Compound, Symmetry, Theory, Lowest optical phonon at Γ (negative if imaginary) by r2SCAN [cm⁻¹], Highest phonon at Γ without the LO shift by r2SCAN [cm⁻¹], Lowest phonon among the waves that double the cell (negative if imaginary) by r2SCAN [cm⁻¹], "Most imaginary phonon (negative, or 0 if there is none) by r2SCAN [cm⁻¹]", Top of the phonon spectrum by r2SCAN [cm⁻¹], Mean phonon frequency by r2SCAN [cm⁻¹]
orthorhombic GaZnAsS, Pmn2₁, "r2SCAN+rVV10, harmonic", 75, 323, 40, 0, 341, 197
cubic Zn₃Mo, Pm3̄m, "r2SCAN, harmonic", 166, 252, 110, 0, 267, 176
Cu2InBS4, I-42m, "r2SCAN, harmonic", 74, 631, 61, 0, 650, 261
Li5Zr3S8, R-3m, "r2SCAN, harmonic", 85, 356, 53, 0, 376, 216
GdNi4B, P6/mmm, "r2SCAN, harmonic", 84, 623, 58, 0, 625, 236
Sr3Ta4O12, Im-3, "r2SCAN, harmonic", 52, 800, 57, 0, 865, 323
rhombohedral Y₄Sr₃O₉, R3, "r2SCAN+rVV10, harmonic", 74, 664, 47, 0, 664, 278
half-Heusler MnPtSn, F-43m, "r2SCAN, harmonic", 158, 178, 60, 0, 197, 135